| Formula | Symmetry | Method | Result |
|---|---|---|---|
| vanadium(IV) oxide | No. 62 | r2SCAN+U | local magnetic moment on V 0.76 μ_B |
| TiW3B4 | No. 25 | r²SCAN | titanium electric field gradient (V_zz) 0.24 ×10²¹ V/m²; EFG asymmetry (Ti) 0.78; magnitude of the Ti quadrupole coupling constant 1.42 MHz; highest NQR transition frequency for Ti 0.284 MHz |